Computed values

amorphous Ga-Zn-O with Ga:Zn = 2:1, Ga atom (bonded to 5 O at 1.84 to 2.00 Å), pristine, quenched model 4 by r²SCAN with semicore states (remark: such values missed their lab check; a learned potential made the glass) -> ⁷¹Ga C_Q 5.6 MHz
amorphous In-Ga-O with In:Ga = 1:5, Ga atom (bonded to 4 O; to 5 O without the defect; 2.59 Å from the defect) at an O vacancy (charge 0; the missing O was bonded to 3 Ga; nearest metals Ga at 1.9 Å, Ga at 2.2 Å, Ga at 2.4 Å, Ga at 2.6 Å and Ga at 3.9 Å) by r2SCAN (remark: such values missed their lab check; a learned potential made the glass; the sign means little, as η is near 1) -> ⁷¹Ga C_Q 23.1 MHz, asymmetry parameter η of the electric field gradient tensor 0.94